DFT results

trigonal Fe$_{2}$Co$_{3}$Pd$_{3}$ (P3m1, No. 156)
functional: hybrid DFT (HSE06)
density of states within about 0.4 eV of the Fermi level: 0.339 states/eV per atom
spin polarisation near the Fermi level: -35.36 %
largest spin moment on one atom: 3.392 μB